Calculated properties

Calculations on orthorhombic Sc4AsTe3 (Cmmm) with PET-OMAD-S (machine-learned potential) yield a shear modulus (Hill average) of 41.48 GPa, a Young's modulus (Hill average) of 104.5 GPa, a Poisson's ratio (Hill average) of 0.259, a longitudinal speed of sound in a polycrystal of 4.732 km/s, a transverse speed of sound in a polycrystal of 2.699 km/s and an elastic Debye temperature of 312.9 K. With EAM (force field), we obtain for trigonal ordered TaW0.5Mo0.5Co4 (P3m1) a shear modulus (Hill average) of 65.43 GPa, a Young's modulus (Hill average) of 176.3 GPa, an elastic constant C11 of 295.2 GPa, an elastic constant C12 of 146.5 GPa, an elastic constant C13 of 137.5 GPa and an elastic constant C33 of 299.1 GPa.